LDA gives Ga2SiSe [I-42d] a heat of formation of -0.21 eV per atom.